DFT results

1. Na3Au5S4 (Ccce): DFT (r2SCAN) E_form -0.62 eV/atom
2. CdCl2 (P-3m1, no. 164): HSE06+D3 E_form -1.30 eV/atom [experiment: CdCl2 (C19, R-3m): formation enthalpy = -389 kJ/mol (298 K)]
3. Li2Lu2Y4N7 (R-3m, no. 166): DFT (r2SCAN) E_form -1.63 eV/atom
4. ordered Ta0.5Nb0.5B2 (P6/mmm, no. 191): DFT (r2SCAN) E_form -0.72 eV/atom
5. LuSbPo3 (Pnma, no. 62): r2SCAN+rVV10 E_form -0.57 eV/atom
6. RbAlGeSiO6 (I41/a, no. 88): DFT (r2SCAN) E_form -2.65 eV/atom
7. Si(SeO3)2 (P-3, no. 147): DFT (r2SCAN) E_form -1.35 eV/atom
8. ilmenite-type MgGeO3 (R-3, no. 148): DFT (r2SCAN) E_form -2.34 eV/atom [experiment: MgGeO3 (phase not stated): formation enthalpy = -1208.3 kJ/mol (298 K)]
9. V6PtZn (Pm-3, no. 200): DFT (r2SCAN) E_form -0.27 eV/atom
10. ordered SnSe0.5S0.5 (R3m, no. 160): hybrid DFT (HSE06) E_form -0.37 eV/atom
11. K6NaAlGeO7 (P213, no. 198): hybrid DFT (HSE06) E_form -1.75 eV/atom
12. Ba6ThO8 (Fm-3m): DFT (r2SCAN) E_form -3.03 eV/atom